RPBE on rescaled r2SCAN geometries predicts that a freestanding 2.9 nm (110) film of Mo [Im-3m] (slab of 13 atomic layers, ordered H adlayer (7.1 atoms/nm²) on the top surface, 300 K, transport along [001]) (remark: not checked against measurements) has a ballistic conductance normalised to width of 41.9 G₀/nm, a ballistic conductance normalised to cross-sectional area of 1.11 ×10¹⁵ S/m², a ratio of ballistic conductance per cross-sectional area to that of the bulk of 0.893, a conductivity ratio σ/σ_bulk assuming equal, constant relaxation times of 0.743 and a ballistic conductance normalized to the clean-film value in the same crystallographic direction of 0.873. PBEsol on rescaled r2SCAN geometries gives a free-standing 1.07 nm thick (0001) film of Ru [P63/mmc] (5 atomic layers, with 7.9 F atoms/nm² adsorbed in an ordered layer on the top face, 300 K, current along [11-20]) (remark: not checked against measurements) a ballistic conductance per unit width at E − EF = -0.2 eV of 17.1 G₀/nm, a ballistic conductance per unit width at E − EF = -0.1 eV of 19.2 G₀/nm, a ballistic conductance per unit width at E − EF = +0.1 eV of 20.5 G₀/nm and a ballistic conductance per unit width at E − EF = +0.2 eV of 20.5 G₀/nm. RPBE on rescaled r2SCAN geometries gives a freestanding 0.23 nm (110) film of WSi2 [I4/mmm] (1 atom thick, at 300 K, current in the [1-10] direction) (remark: not checked against measurements) a ballistic conductance per unit width at E − EF = -0.2 eV of 4.69 G₀/nm, a ballistic conductance per unit width at E − EF = -0.1 eV of 4.90 G₀/nm, a ballistic conductance per unit width at E − EF = +0.1 eV of 4.77 G₀/nm and a ballistic conductance per unit width at E − EF = +0.2 eV of 4.60 G₀/nm. r2SCAN gives a freestanding 0.72 nm (100) film of Cu [Fm-3m] (slab of 4 atomic layers, ordered N adlayer (7.8 atoms/nm²) on the top surface, 300 K, transport along [011]) (remark: not checked against measurements; the adsorbed layer is unstable against desorbing as molecules) a ballistic conductance normalised to width of 4.93 G₀/nm, a ballistic conductance normalised to cross-sectional area of 0.534 ×10¹⁵ S/m², a ratio of ballistic conductance per cross-sectional area to that of the bulk of 0.455, a conductivity ratio σ/σ_bulk assuming equal, constant relaxation times of 0.330 and a ballistic conductance normalized to the clean-film value in the same crystallographic direction of 0.435. RPBE on rescaled r2SCAN geometries gives a free-standing 1.48 nm thick (110) film of RuAl [Pm-3m] (7 atomic layers, 300 K, current along [1-10]) (remark: not checked against measurements; functionals differ widely on its moments) a ballistic conductance per unit width at E − EF = -0.2 eV of 19.0 G₀/nm, a ballistic conductance per unit width at E − EF = -0.1 eV of 17.8 G₀/nm, a ballistic conductance per unit width at E − EF = +0.1 eV of 15.6 G₀/nm and a ballistic conductance per unit width at E − EF = +0.2 eV of 13.6 G₀/nm. r2SCAN predicts that a freestanding 1.05 nm (110) film of RhAl [Pm-3m] (5 monolayers, 300 K, transport along [1-10]) (remark: not checked against measurements) has a ballistic conductance normalised to width of 5.26 G₀/nm, a ballistic conductance normalised to cross-sectional area of 0.387 ×10¹⁵ S/m², a ratio of ballistic conductance per cross-sectional area to that of the bulk of 0.941 and a conductivity ratio σ/σ_bulk assuming equal, constant relaxation times of 0.823. PBEsol on rescaled r2SCAN geometries predicts that a freestanding 1.12 nm (10-10) film of MoP [P-6m2] ([1-210] transport at 300 K, asymmetrically terminated film of 8 atomic planes, P-terminated top side decorated with ordered F adatoms at an areal density of 9.7 nm⁻²) (remark: not checked against measurements) has a ballistic conductance normalised to width of 7.94 G₀/nm, a ballistic conductance normalised to cross-sectional area of 0.552 ×10¹⁵ S/m², a ratio of ballistic conductance per cross-sectional area to that of the bulk of 0.880, a conductivity ratio σ/σ_bulk assuming equal, constant relaxation times of 0.617 and a ballistic conductance normalized to the clean-film value in the same crystallographic direction of 0.977. RPBE on rescaled PBEsol geometries gives a free-standing 0.8 nm thick (110) film of CoAl [Pm-3m] (4 atomic layers, with 8.9 N atoms/nm² adsorbed in an ordered layer on the top face, 300 K, current along [1-10]) (remark: not checked against measurements) a ballistic conductance per unit width at E − EF = -0.2 eV of 4.83 G₀/nm, a ballistic conductance per unit width at E − EF = -0.1 eV of 3.50 G₀/nm, a ballistic conductance per unit width at E − EF = +0.1 eV of 4.91 G₀/nm and a ballistic conductance per unit width at E − EF = +0.2 eV of 4.83 G₀/nm. PBEsol + non-self-consistent spin-orbit coupling on rescaled r2SCAN geometries predicts that a freestanding 0.77 nm (100) film of Ir [Fm-3m] (slab of 4 atomic layers, ordered F adlayer (6.7 atoms/nm²) on the top surface, 300 K, transport along [001]) (remark: not checked against measurements) has a ballistic conductance normalised to width of 13.5 G₀/nm, a ballistic conductance normalised to cross-sectional area of 1.37 ×10¹⁵ S/m², a ratio of ballistic conductance per cross-sectional area to that of the bulk of 0.701, a conductivity ratio σ/σ_bulk assuming equal, constant relaxation times of 0.365 and a ballistic conductance normalized to the clean-film value in the same crystallographic direction of 0.742. r2SCAN predicts that a freestanding 0.74 nm (111) film of NiAl [Pm-3m] (9 atomic layers, Al-terminated on both sides, T = 300 K, transport along [10-1]) (remark: not checked against measurements) has a ballistic conductance normalised to width of 9.22 G₀/nm, a ballistic conductance normalised to cross-sectional area of 0.961 ×10¹⁵ S/m², a ratio of ballistic conductance per cross-sectional area to that of the bulk of 0.934 and a conductivity ratio σ/σ_bulk assuming equal, constant relaxation times of 0.675. r2SCAN predicts that a freestanding 0.59 nm (001) film of NbAs [I41md] (asymmetric slab of 4 atomic layers, ordered Cl adlayer (8.3 atoms/nm²) on the Nb-terminated top surface, 300 K, transport along the lower-conductivity in-plane <100> direction) (remark: not checked against measurements) has a ballistic conductance normalised to width of 2.17 G₀/nm, a ballistic conductance normalised to cross-sectional area of 0.285 ×10¹⁵ S/m², a ratio of ballistic conductance per cross-sectional area to that of the bulk of 5.65 and a conductivity ratio σ/σ_bulk assuming equal, constant relaxation times of 2.59. r2SCAN predicts that a freestanding 0.71 nm (111) film of Al3Sc [Pm-3m] (slab of 3 atomic layers, ordered F adlayer (3.5 atoms/nm²) on the top surface, 300 K, transport along [10-1]) (remark: not checked against measurements) has a ballistic conductance normalised to width of 2.44 G₀/nm, a ballistic conductance normalised to cross-sectional area of 0.268 ×10¹⁵ S/m², a ratio of ballistic conductance per cross-sectional area to that of the bulk of 0.468 and a conductivity ratio σ/σ_bulk assuming equal, constant relaxation times of 0.261. RPBE on rescaled PBEsol geometries gives a free-standing 0.49 nm thick (110) film of Co [Fm-3m] (4 atomic layers, 300 K, current along [1-10]) (remark: not checked against measurements) a ballistic conductance normalised to width of 9.18 G₀/nm, a ballistic conductance normalised to cross-sectional area of 1.42 ×10¹⁵ S/m², a ratio of ballistic conductance per cross-sectional area to that of the bulk of 0.888, a conductivity ratio σ/σ_bulk assuming equal, constant relaxation times of 0.879 and a majority-spin fraction of the ballistic conductance of 42 %. RPBE on rescaled r2SCAN geometries gives a free-standing 0.99 nm thick (110) film of CuAl2 [I4/mcm] (9 atomic layers, both faces Al-terminated and cut 1.35 Å above the next Al layer, with 4.9 N atoms/nm² adsorbed in an ordered layer on the top face, 300 K, current along [1-1-1]) (remark: not checked against measurements) a ballistic conductance per unit width at E − EF = -0.2 eV of 6.96 G₀/nm, a ballistic conductance per unit width at E − EF = -0.1 eV of 6.63 G₀/nm, a ballistic conductance per unit width at E − EF = +0.1 eV of 7.63 G₀/nm and a ballistic conductance per unit width at E − EF = +0.2 eV of 7.74 G₀/nm. PBEsol + non-self-consistent spin-orbit coupling on rescaled r2SCAN geometries gives a freestanding 1.82 nm (111) film of IrAl [Pm-3m] (21 atomic layers, Al-terminated on both sides, T = 300 K, transport along [1-21]) (remark: not checked against measurements) a ballistic conductance normalised to width of 8.87 G₀/nm, a ballistic conductance normalised to cross-sectional area of 0.379 ×10¹⁵ S/m², a ratio of ballistic conductance per cross-sectional area to that of the bulk of 1.22 and a conductivity ratio σ/σ_bulk assuming equal, constant relaxation times of 0.982. PBEsol + non-self-consistent spin-orbit coupling on rescaled r2SCAN geometries predicts that a free-standing 0.76 nm thick (100) film of Rh [Fm-3m] (4 atomic layers, 300 K, current along [001]) (remark: not checked against measurements; functionals differ widely on its moments) has a ballistic conductance per unit width at E − EF = -0.2 eV of 20.2 G₀/nm, a ballistic conductance per unit width at E − EF = -0.1 eV of 22.2 G₀/nm, a ballistic conductance per unit width at E − EF = +0.1 eV of 18.8 G₀/nm and a ballistic conductance per unit width at E − EF = +0.2 eV of 15.4 G₀/nm.